DFT results

| Compound | Symmetry | Functional | Result |
|---|---|---|---|
| P1 Rh5 Ti1 | P4/mmm, No. 123 | DFT (r2SCAN) | electrons per atom (filled shells, Ti 3d) 2.7; band centre from the Fermi level (filled shells, Ti 3d) -2.28 eV; electrons per atom (filled shells, Rh 4d) 8.2; band centre from the Fermi level (filled shells, Rh 4d) -2.78 eV; electrons per atom (filled shells, P 3p) 3.4; band centre from the Fermi level (filled shells, P 3p) -5.43 eV |
| Mn7 O48 P12 W1 | P1, No. 1 | r²SCAN+U | electrons per atom (filled shells, O 2p) 5.0; band centre from the Fermi level (filled shells, O 2p) -3.04 eV |
| Be1 S2 Zn1 | Pmc21, No. 26 | DFT (r2SCAN) | electrons per atom (filled shells, Zn 3d) 10; band centre from the valence band top (filled shells, Zn 3d) -6.23 eV; electrons per atom (filled shells, S 3p) 4.9; band centre from the valence band top (filled shells, S 3p) -2.82 eV |
| Cs2LiCmCl6 | Fm-3m, No. 225 | r²SCAN+rVV10 | electrons per atom (filled shells, Cs 5p) 6.0; band centre from the valence band top (filled shells, Cs 5p) -6.23 eV; electrons per atom (filled shells, Cm 6d) 1.8; electrons per atom (filled shells, Cm 5f) 7.1; band centre from the valence band top (filled shells, Cm 5f) -1.14 eV; electrons per atom (filled shells, Cl 3p) 5.6 |
| Ag4 Sb1 Se5 | I4/m, No. 87 | DFT (r2SCAN) | electrons per atom (filled shells, Ag 4d) 9.7; band centre from the Fermi level (filled shells, Ag 4d) -3.95 eV; electrons per atom (filled shells, Sb 5s) 1.8; band centre from the Fermi level (filled shells, Sb 5s) -9.22 eV; electrons per atom (filled shells, Sb 5p) 2.5; electrons per atom (filled shells, Se 4p) 4.6 |
| S8 Sn1 V4 | F-43m, No. 216 | DFT (r2SCAN) | electrons per atom (filled shells, Sn 5s) 1.2; band centre from the valence band top (filled shells, Sn 5s) -9.08 eV; electrons per atom (filled shells, Sn 5p) 1.9; electrons per atom (filled shells, V 3d) 3.7; band centre from the valence band top (filled shells, V 3d) -1.93 eV; electrons per atom (filled shells, S 3p) 4.6 |
| RbPtWO6 | Imma | DFT (r2SCAN) | electrons per atom (filled shells, Rb 4p) 6.0; band centre from the Fermi level (filled shells, Rb 4p) -9.38 eV; electrons per atom (filled shells, Pt 5d) 7.3; band centre from the Fermi level (filled shells, Pt 5d) -4.44 eV; electrons per atom (filled shells, W 5d) 3.1; band centre from the Fermi level (filled shells, W 5d) -4.82 eV |
| Bi1 In1 Sn2 | Pmmn, No. 59 | r²SCAN+rVV10 | electrons per atom (filled shells, In 5s) 1.3; band centre from the Fermi level (filled shells, In 5s) -4.98 eV; electrons per atom (filled shells, In 5p) 1.8; electrons per atom (filled shells, Sn 5s) 1.6; band centre from the Fermi level (filled shells, Sn 5s) -6.85 eV; electrons per atom (filled shells, Sn 5p) 2.4 |
| Ba1 In6 Ni4 | I-42m, No. 121 | DFT (r2SCAN) | electrons per atom (filled shells, In 5p) 2.2; band centre from the Fermi level (filled shells, In 5p) -2.84 eV |
| Hf2ZrIrCu2Al3 | Amm2 | DFT (r2SCAN) | electrons per atom (filled shells, Cu 3d) 9.6; band centre from the Fermi level (filled shells, Cu 3d) -3.54 eV; electrons per atom (filled shells, Al 3p) 2.5; band centre from the Fermi level (filled shells, Al 3p) -3.08 eV |
| Ge2 Pt3 | Cmcm, No. 63 | DFT (r2SCAN) | electrons per atom (filled shells, Pt 5d) 9.0; band centre from the Fermi level (filled shells, Pt 5d) -3.82 eV; electrons per atom (filled shells, Ge 4s) 1.5; band centre from the Fermi level (filled shells, Ge 4s) -9.56 eV; electrons per atom (filled shells, Ge 4p) 2.7; band centre from the Fermi level (filled shells, Ge 4p) -4.74 eV |
| YSbS3 | P21/m | r²SCAN+rVV10 | electrons per atom (filled shells, Y 4d) 1.7; electrons per atom (filled shells, Sb 5s) 1.8; band centre from the valence band top (filled shells, Sb 5s) -8.44 eV; electrons per atom (filled shells, Sb 5p) 2.4; electrons per atom (filled shells, S 3p) 4.7; band centre from the valence band top (filled shells, S 3p) -2.78 eV |
| Ag2HgCdF8 | F222 | DFT (r2SCAN) | electrons per atom (filled shells, F 2p) 5.7; band centre from the valence band top (filled shells, F 2p) -3.07 eV |
| TlCuAsO4 | C2/c | r²SCAN+U | electrons per atom (filled shells, Tl 6s) 1.8; band centre from the valence band top (filled shells, Tl 6s) -2.55 eV; electrons per atom (filled shells, Tl 6p) 0.6; band centre from the valence band top (filled shells, Tl 6p) -2.46 eV; electrons per atom (filled shells, Cu 3d) 9.2; band centre from the valence band top (filled shells, Cu 3d) -3.68 eV |
| Cu2 Ge1 Hf1 | Cmcm, No. 63 | DFT (r2SCAN) | electrons per atom (filled shells, Ge 4p) 3.5; band centre from the Fermi level (filled shells, Ge 4p) -4.04 eV |
| Cl18 H1 Li6 Zr6 | P1, No. 1 | DFT (r2SCAN) | electrons per atom (filled shells, Zr 4d) 2.8; band centre from the valence band top (filled shells, Zr 4d) -2.35 eV; electrons per atom (filled shells, H 1s) 1.0; band centre from the valence band top (filled shells, H 1s) -5.52 eV; electrons per atom (filled shells, Cl 3p) 5.5; band centre from the valence band top (filled shells, Cl 3p) -4.57 eV |
| Fr2 S8 U3 | C2/m, No. 12 | r²SCAN+rVV10 | electrons per atom (filled shells, U 6d) 2.5; electrons per atom (filled shells, U 5f) 2.8; band centre from the valence band top (filled shells, U 5f) -1.32 eV; electrons per atom (filled shells, S 3p) 4.5; band centre from the valence band top (filled shells, S 3p) -2.55 eV |
| Ba2 Ir1 O6 Pb1 | C2/m, No. 12 | DFT (r2SCAN) | electrons per atom (filled shells, Ba 5p) 5.9; band centre from the valence band top (filled shells, Ba 5p) -11.81 eV; electrons per atom (filled shells, Pb 6s) 1.8; band centre from the valence band top (filled shells, Pb 6s) -5.99 eV; electrons per atom (filled shells, Pb 6p) 1.0; band centre from the valence band top (filled shells, Pb 6p) -4.32 eV |
| La1 Mg1 Pt1 Zn2 | Imm2, No. 44 | DFT (r2SCAN) | electrons per atom (filled shells, La 5d) 2.5; band centre from the Fermi level (filled shells, La 5d) -2.45 eV; electrons per atom (filled shells, La 4f) 0.2; band centre from the Fermi level (filled shells, La 4f) -1.91 eV; electrons per atom (filled shells, Pt 5d) 9.2; band centre from the Fermi level (filled shells, Pt 5d) -3.44 eV |
| Co1 Ga1 Ge1 | P4/nmm, No. 129 | DFT (r2SCAN) | electrons per atom (filled shells, Ge 4s) 1.3; band centre from the Fermi level (filled shells, Ge 4s) -9.21 eV; electrons per atom (filled shells, Ge 4p) 2.8; band centre from the Fermi level (filled shells, Ge 4p) -4.14 eV |
| Ce1 Ge2 Pd2 | I4/mmm, No. 139 | DFT (r2SCAN) | electrons per atom (filled shells, Ce 5d) 2.1; band centre from the Fermi level (filled shells, Ce 5d) -2.42 eV; electrons per atom (filled shells, Ce 4f) 1.1; band centre from the Fermi level (filled shells, Ce 4f) -0.41 eV; electrons per atom (filled shells, Pd 4d) 9.3; band centre from the Fermi level (filled shells, Pd 4d) -3.40 eV |
| S1 Te2 Y6 | C2/m, No. 12 | r²SCAN+rVV10 | electrons per atom (filled shells, Y 4d) 2.2; band centre from the Fermi level (filled shells, Y 4d) -1.80 eV; electrons per atom (filled shells, Te 5s) 1.6; band centre from the Fermi level (filled shells, Te 5s) -12.65 eV; electrons per atom (filled shells, Te 5p) 4.4; band centre from the Fermi level (filled shells, Te 5p) -4.44 eV |
| Ac1 Ga2 Ir2 Li1 | P-3m1, No. 164 | DFT (r2SCAN) | electrons per atom (filled shells, Ac 6d) 2.1; band centre from the Fermi level (filled shells, Ac 6d) -2.57 eV; electrons per atom (filled shells, Ac 5f) 0.4; band centre from the Fermi level (filled shells, Ac 5f) -2.30 eV; electrons per atom (filled shells, Ir 5d) 8.2; band centre from the Fermi level (filled shells, Ir 5d) -2.34 eV |
| Fe1 La3 Sb1 | Pm-3m, No. 221 | r²SCAN+rVV10 | electrons per atom (filled shells, Sb 5s) 1.6; band centre from the Fermi level (filled shells, Sb 5s) -9.40 eV; electrons per atom (filled shells, Sb 5p) 3.8; band centre from the Fermi level (filled shells, Sb 5p) -2.69 eV |
| Ga2 Sn2 Y1 | Cmcm, No. 63 | DFT (r2SCAN) | electrons per atom (filled shells, Y 4d) 2.2; band centre from the Fermi level (filled shells, Y 4d) -2.73 eV; electrons per atom (filled shells, Ga 4s) 1.2; band centre from the Fermi level (filled shells, Ga 4s) -6.01 eV; electrons per atom (filled shells, Ga 4p) 2.0; band centre from the Fermi level (filled shells, Ga 4p) -4.31 eV |
| Ag2 Ba1 Sb1 Te4 | I222, No. 23 | r²SCAN+rVV10 | electrons per atom (filled shells, Ag 4d) 9.9; band centre from the Fermi level (filled shells, Ag 4d) -4.34 eV; electrons per atom (filled shells, Ba 5p) 6.0; band centre from the Fermi level (filled shells, Ba 5p) -13.79 eV; electrons per atom (filled shells, Sb 5s) 1.8; band centre from the Fermi level (filled shells, Sb 5s) -9.74 eV |
| K2Na2NpO4 | C2/m | r²SCAN+U | electrons per atom (filled shells, O 2p) 5.0; band centre from the valence band top (filled shells, O 2p) -2.69 eV |
| Au5 Cu2 Pd5 | C2/m, No. 12 | DFT (r2SCAN) | electrons per atom (filled shells, Pd 4d) 9.4; band centre from the Fermi level (filled shells, Pd 4d) -2.19 eV; electrons per atom (filled shells, Cu 3d) 9.8; band centre from the Fermi level (filled shells, Cu 3d) -2.04 eV; electrons per atom (filled shells, Au 5d) 9.7; band centre from the Fermi level (filled shells, Au 5d) -4.20 eV |
| Mg3Zr | Pm-3m | DFT (r2SCAN) | electrons per atom (filled shells, Zr 4d) 3.8; band centre from the Fermi level (filled shells, Zr 4d) -1.41 eV |
| ordered K2.5Li0.5Bi | P63/mmc, No. 194 | r²SCAN+rVV10 | electrons per atom (filled shells, K 3p) 6.0; band centre from the valence band top (filled shells, K 3p) -14.79 eV; electrons per atom (filled shells, Bi 6s) 1.8; band centre from the valence band top (filled shells, Bi 6s) -9.15 eV; electrons per atom (filled shells, Bi 6p) 4.7; band centre from the valence band top (filled shells, Bi 6p) -0.50 eV |
| Ir1 N1 Sn1 Sr2 | P4/mmm, No. 123 | DFT (r2SCAN) | electrons per atom (filled shells, Ir 5d) 7.6; band centre from the Fermi level (filled shells, Ir 5d) -2.67 eV; electrons per atom (filled shells, Sn 5s) 1.7; band centre from the Fermi level (filled shells, Sn 5s) -6.99 eV; electrons per atom (filled shells, Sn 5p) 3.6; band centre from the Fermi level (filled shells, Sn 5p) -1.43 eV |
| Ba2Pd6AlSn | C2/m | DFT (r2SCAN) | electrons per atom (filled shells, Sn 5s) 1.4; band centre from the Fermi level (filled shells, Sn 5s) -7.94 eV; electrons per atom (filled shells, Sn 5p) 2.9; band centre from the Fermi level (filled shells, Sn 5p) -2.83 eV |